{"compound": "P diffusion along the Σ11 (113)[1-10] symmetric tilt grain boundary in fcc Cu", "method": "RPBE", "remark": "the same calculation in r2SCAN missed its lab check", "Em of the substitutional P–Cu vacancy pair along [1-10] [eV]": 0.50, "Em of the substitutional P–Cu vacancy pair along [33-2] [eV]": 0.69, "activation energy for migration of the P interstitial or interstitialcy along [1-10] [eV]": 1.34, "activation energy for migration of the P interstitial or interstitialcy along [33-2] [eV]": 1.43}